First-principles data

* Pd$_{12}$InSb$_3$ in P4/mmm, cadmium-on-antimony substitution (Cd$_{\mathrm{Sb}}$) (site 1 of 2), 1 in 6: r²SCAN average DOS within approximately ±0.4 eV of the Fermi level 0.317 states/eV per atom
* V$_2$ZnN in R-3m, neutral vacant zinc site (Va$_{\mathrm{Zn}}$), 28-atom cell: PBEsol average DOS within approximately ±0.4 eV of the Fermi level 0.643 states/eV per atom
* Sr2MgTeO6 in C2/m, S substituting for O (5-fold site), 1 in 24: HISS calculated max. energy gap near E$_F$ 5.213 eV, calculated HOMO-LUMO gap 5.213 eV
* B2 ScAu, hafnium-on-scandium substitution (Hf$_{\mathrm{Sc}}$), 1 in 16: r²SCAN substitution energy E$_{sub}$ 0.90 eV
* BeZnS$_2$ in Pmn2$_1$: LDA (remark: doubtful) hole effective mass (harmonic mean over directions) 0.727 m₀
* In$_4$P$_3$Sb in Pmm2, iron-on-indium substitution (Fe$_{\mathrm{In}}$) (next to 2 P and 2 Sb), 1 in 16: SevenNet-l3i5 (machine-learned potential) substitution energy E$_{sub}$ 0.76 eV
* ZrNbSi$_2$Bi$_2$ in P4mm: r²SCAN a 3.769 Å, unit cell dimension c 8.682 Å, mass density 8.865 g cm⁻³, nearest-neighbor distance averaged over all atoms 2.793 Å, mean bond length at the Nb site for 9-fold coordination 2.880 Å
* Zr$_2$BrCl$_5$ in Amm2, selenium-on-chlorine substitution (Se$_{\mathrm{Cl}}$) (site 1 of 3), 1 in 20: HSE06+D3(BJ) (remark: doubtful: a missing or small moment may come from starting with too little spin, or none) calculated HOMO-LUMO gap 0.000 eV
* Sr2PtNSb in P4/mmm, Y substituting for Sr, 1 in 12: LDA average DOS within approximately ±0.4 eV of the Fermi level 0.343 states/eV per atom
* TiFeCoGa in F-43m, neutral vacant cobalt site (Vac$_{\mathrm{Co}}$), 32-atom cell: r²SCAN mean outward NN displacement Δr around the defect -0.062 Å, max. displacement of host atoms 0.090 Å
* Ti$_2$Mo$_2$N$_3$ in I4/mmm: SevenNet-l3i5 (machine-learned potential) (remark: without LO-TO splitting) highest phonon wavenumber at q = 0 (without LO–TO splitting) 491 cm^-1
* ZrPt$_3$Al$_2$ in P6$_3$/mmc, silicon-on-aluminum substitution (Si$_{\mathrm{Al}}$), 1 in 12: HSE06 substitution energy E$_{sub}$ 0.96 eV
* TiMo$_3$Se$_3$Te$_5$ in P1, antimony-on-selenium substitution (Sb$_{\mathrm{Se}}$) (next to 1 Mo and 2 Ti), 1 in 6: r²SCAN average DOS within approximately ±0.4 eV of the Fermi level 0.463 states/eV per atom
* Au4Ag3Bi in Pmma, neutral Ag vacancy (site 3 of 3), 32-atom cell, from the pure elements: PBEsol (remark: doubtful: the cell, or its vacuum, may be too small for this result) defect formation enthalpy ΔH$_f$ 0.42 eV
* (11-20)-oriented Sn$_2$AsTe surface in R3m, 6.1 Å film: r²SCAN+rVV10 (remark: doubtful: it includes the strain energy of another functional's geometry) surface energy 0.50 J/m2
* Sn2Ge2RuP4 in P1: HSE06 E$_{mix}$ (ref. Ge$_4$RuP$_4$ and Sn$_4$RuP$_4$, both P1) 38.49 meV per atom
* (11-20)-oriented Sr$_3$Bi$_2$ surface in P-3m1, 5.6 Å film: HSE06 surface energy 0.48 J/m2
* Th3P4-type U$_3$Sb$_4$, zirconium-on-uranium substitution (Zr$_{\mathrm{U}}$), 1 in 12: LDA substitution energy E$_{sub}$ -1.15 eV
* (001)-oriented Rh$_5$NiIn$_6$ surface in P2/m, 13.7 Å film: optB88-vdW (remark: doubtful: the k-mesh, or the interpolation on it, may be too coarse) electron work function 4.53 eV
* (100)-oriented CoPdP surface in P4/nmm, 5.3 Å film: TM average DOS within approximately ±0.2 eV of the Fermi level 0.570 states/eV per atom
* La8P3NS3 in R-3m, Te substituting for S, 1 in 6: HSE06 average DOS within approximately ±0.4 eV of the Fermi level 0.523 states/eV per atom
* VMo$_4$Si$_3$ in I4/mcm: r²SCAN+SOC average DOS within approximately ±0.4 eV of the Fermi level 0.593 states/eV per atom
* YHf5N6 in C2/m: HSEsol average DOS within approximately ±0.4 eV of the Fermi level 0.234 states/eV per atom
* (11-20)-oriented SrMgPd$_2$ surface in R-3m, 9.0 Å film: r²SCAN+rVV10 (remark: doubtful) average DOS within approximately ±0.2 eV of the Fermi level 0.368 states/eV per atom
* (010)-oriented Sb$_4$Se$_3$Te$_3$ surface in Immm, 9.1 Å film: HLE17 electron work function 5.36 eV
* rhombohedral BiFeO$_3$, manganese-on-bismuth substitution (Mn$_{\mathrm{Bi}}$), 1 in 6: HSE06 calculated max. energy gap near E$_F$ 1.764 eV, calculated HOMO-LUMO gap 0.000 eV, net spin magnetisation per cell 4 μB, largest on-site spin moment 4.138 μB
* ZrSe2Cl2, F substituting for Cl in a sheet, 8.33% F: HISS E$_{vac}$ − E$_{CBM}$ 4.01 eV
* TaIrSi in Pnma, neutral carbon in an interstitial position (C$_{\mathrm{i}}$), 24-atom cell: r²SCAN average DOS within approximately ±0.4 eV of the Fermi level 0.308 states/eV per atom
* Ba$_4$AgIn in P4/mmm: PBEsol (remark: without LO-TO splitting) highest phonon wavenumber at q = 0 (without LO–TO splitting) 95 cm^-1
* TaRu$_3$Si$_2$ in P4/mmm: PET-OMat-S (machine-learned potential) E$_{form}$ -0.54 eV per atom
* (100)-oriented Hf$_2$NiSi$_2$ surface in P4/mbm, 9.2 Å film: PET-OMat-S (machine-learned potential) surface energy 2.03 J/m2
* Pb$_5$S$_3$Te$_2$ in R-3m: HSE06 calculated bandgap 0.85 eV